First-principles data

r2SCAN gives ordered Mg0.25Cd0.25Zn0.5Te0.5Se0.5 (space group P21212) a hydrogenic donor ionization energy ED of 22.8 meV, a donor Bohr radius of 32.9 Å and a static permittivity εs in the screened Coulomb potential of a point charge of 9.6.
r2SCAN predicts that CoPdPt2(111) (space group P4/mmm) (slab: large) has a r²SCAN adsorption energy of O of 0.65 eV.
r2SCAN predicts that Ti10O19 (space group C2/m) has an average volume per atom of 11.2 A^3/atom.
RPBE predicts that Sc2CoNi2Si(001) (space group Cmcm) has a ΔE_ads of undissociated N2 at the RPBE level of -0.71 eV.